Simulation summary

Compound	Space group	System	Functional	Result
ZrTaC	F-43m	-	r²SCAN	formation energy per atom -0.6 eV per atom
tetragonal Ca<sub>2</sub>Sn<sub>2</sub>SeS<sub>3</sub>	I4/mmm, tetragonal	-	r2SCAN+rVV10	modulus of elasticity in shear 33 GPa; E 85 GPa
tetragonal CdBeS<sub>2</sub>	I-42d, tetragonal	(110) surface plane	r2SCAN+rVV10	E<sub>surf</sub> 0.7 J/m2
monoclinic NiSn	C2/m, monoclinic	-	r²SCAN	calculated bandgap energy 0.0 eV